At the HSE06-D3(BJ) on r2SCAN+rVV10 geometries level, a vertical heterostructure of one SnS₂ monolayer on one polar α-In₂Se₃-type Al₂Se₃ monolayer (1×1/1×1 stacking, polar layer strained to match, polarization pointing toward SnS₂ on its tetrahedral side) (remark: not checked against measurements; rough, as the gap is nearly or fully closed) shows an electrostatic potential difference (top vacuum minus bottom vacuum) of 1.937 V.